DFT results

When MnO$_{2}$ [P4$_{2}$/m] is calculated with r²SCAN+U, the electron mass (in the ab plane) is 2.7 m_e and the electron mass (along c) is 1.5 m_e. We ran r2SCAN meta-GGA on SnIrTe [P2$_{1}$/c] and found that its electron mass (at 12° from [101]) is 0.44 m_e, its electron mass (along b) is 0.64 m_e and its electron mass (at 11° from [10−1]) is 0.94 m_e. We ran r²SCAN+rVV10 on ZrTeS4 [P2/m] and found that its electron mass (along b) is 0.26 m_e, its electron mass (at 15° from [10−1]) is 0.89 m_e and its electron mass (at 22° from [101]) is 2.4 m_e. When Rb$_{2}$NaNpSe$_{4}$ [P2/m] is calculated with r²SCAN+rVV10, the electron mass (along b) is 1.8 m_e and the electron mass (at 8° from c) is 37 m_e. When Cd$_{2}$InPaO$_{6}$ [R3] is calculated with r2SCAN meta-GGA, the electron mass (in the ab plane) is 0.48 m_e and the electron mass (along c) is 0.52 m_e. We ran r2SCAN meta-GGA on LiHgPS4 [I-4] and found that its electron mass (in the ab plane) is 0.54 m_e and its electron mass (along c) is 0.65 m_e. We ran r2SCAN meta-GGA on Bi$_{6}$SeO$_{12}$ [R$\bar{3}$] and found that its electron mass (in the ab plane) is 3.9 m_e and its electron mass (along c) is 0.51 m_e. We ran r²SCAN+rVV10 on Ag$_{3}$TaSe$_{3}$S [R3m] and found that its electron mass (in the ab plane) is 0.95 m_e and its electron mass (along c) is 0.78 m_e. When C6H10N18O4 [P21/c] is calculated with r²SCAN+rVV10, the electron mass (along b) is 7.3 m_e and the electron mass (at 2° from c) is 35 m_e. We ran r²SCAN+rVV10 on RbErZnS$_{3}$ [Cmcm] and found that its electron mass (along a) is 0.30 m_e, its electron mass (along c) is 1.4 m_e and its electron mass (along b) is 1.4 m_e. We ran r²SCAN+U on Ag$_{2}$Ni$_{3}$Cl$_{8}$ [C2/m] and found that its electron mass (along c) is 2.8 m_e and its electron mass (along b) is 3.2 m_e. We ran r2SCAN meta-GGA on YP$_{3}$O$_{9}$ [Cc] and found that its electron mass (at 23° from c) is 0.56 m_e, its electron mass (at 23° from the normal to the bc plane) is 0.57 m_e and its electron mass (along b) is 0.57 m_e. When CaCrO$_{4}$ [I4$_{1}$/amd] is calculated with r2SCAN meta-GGA, the electron mass (in the ab plane) is 1.5 m_e and the electron mass (along c) is 1.4 m_e. When Ba$_{2}$GaTaO$_{6}$ [R$\bar{3}$m] is calculated with r2SCAN meta-GGA, the electron mass (in the ab plane) is 1.1 m_e and the electron mass (along c) is 12 m_e. We ran r²SCAN+rVV10 on Er$_{4}$OsBr$_{4}$ [C2/c] and found that its electron mass (at 5° from the normal to the ab plane) is 2.1 m_e, its electron mass (along b) is 3.2 m_e and its electron mass (at 5° from a) is 3.6 m_e. We ran r²SCAN+rVV10 on (H$_{3}$O)C$_{2}$O$_{2}$Cl$_{3}$·5H$_{2}$O [P$\bar{1}$] and found that its electron mass (at 15° from the normal to the ab plane) is 20 m_e. When C16H11BrO2 [P-1] is calculated with r²SCAN+rVV10, the electron mass (at 6° from the normal to the ac plane) is 1.3 m_e, the electron mass (at 6° from a) is 14 m_e and the electron mass (normal to the ab plane) is 35 m_e. When K3LaBi2O6 [P-3m1] is calculated with r2SCAN meta-GGA, the electron mass (in the ab plane) is 0.83 m_e and the electron mass (along c) is 1.6 m_e. We ran r2SCAN meta-GGA on KSr$_{4}$(BO$_{3}$)$_{3}$ [Ama2] and found that its electron mass (along b) is 0.47 m_e, its electron mass (along a) is 0.50 m_e and its electron mass (along c) is 0.59 m_e. We ran r2SCAN meta-GGA on Na$_{2}$Sb$_{2}$(C$_{2}$O$_{4}$)F$_{6}$ [C2/c] and found that its electron mass (along c) is 4.6 m_e and its electron mass (along b) is 7.0 m_e. When CsNbOCl4 [C2] is calculated with r²SCAN+rVV10, the electron mass (at 10° from the normal to the ab plane) is 1.9 m_e, the electron mass (along b) is 5.5 m_e and the electron mass (at 10° from a) is 19 m_e. We ran r2SCAN meta-GGA on K2S3O6 [Pnma] and found that its electron mass (along b) is 2.4 m_e, its electron mass (along a) is 14 m_e and its electron mass (along c) is 14 m_e. When RbAg2Br3 [Cmcm] is calculated with r²SCAN+rVV10, the electron mass (along b) is 0.32 m_e, the electron mass (along a) is 0.36 m_e and the electron mass (along c) is 0.42 m_e. When Cs4Au6S5 [P31m] is calculated with r²SCAN+rVV10, the electron mass (in the ab plane) is 0.71 m_e and the electron mass (along c) is 0.74 m_e. We ran r²SCAN+rVV10 on C$_{13}$H$_{10}$Ag$_{3}$As$_{2}$NO$_{5}$ [P$\bar{1}$] and found that its electron mass (at 5° from a) is 0.92 m_e, its electron mass (at 20° from b) is 3.5 m_e and its electron mass (at 20° from the normal to the ab plane) is 4.3 m_e. We ran r²SCAN+rVV10 on Ca3SmSb3 [Cc] and found that its electron mass (along b) is 1.2 m_e, its electron mass (at 15° from the normal to the bc plane) is 1.2 m_e and its electron mass (at 15° from c) is 1.9 m_e. When Li3Ce3PaS8 [R-3m] is calculated with r2SCAN meta-GGA, the electron mass (in the ab plane) is 3.4 m_e and the electron mass (along c) is 1.5 m_e. When Rb$_{4}$ZnBi$_{2}$ [R$\bar{3}$m] is calculated with r²SCAN+rVV10, the electron mass (in the ab plane) is 0.24 m_e and the electron mass (along c) is 0.20 m_e. We ran r²SCAN+rVV10 on PuO$_{2}$(O$_{2}$)·4H$_{2}$O [C2/c] and found that its electron mass (along c) is 4.4 m_e. When ZnCoGe2O6 [P-1] is calculated with r²SCAN+U, the electron mass (at 3° from the normal to the bc plane) is 0.30 m_e, the electron mass (at 16° from [011]) is 0.34 m_e and the electron mass (at 16° from [01−1]) is 0.35 m_e. We ran r²SCAN+U on GeV2O6 [P-1] and found that its electron mass (at 22° from a) is 0.84 m_e, its electron mass (at 24° from the normal to the ab plane) is 1.4 m_e and its electron mass (at 10° from the normal to the ac plane) is 4.0 m_e. We ran r²SCAN+rVV10 on ZrH2Cl6 [C2/c] and found that its electron mass (at 17° from c) is 4.6 m_e, its electron mass (at 17° from the normal to the bc plane) is 6.7 m_e and its electron mass (along b) is 8.3 m_e.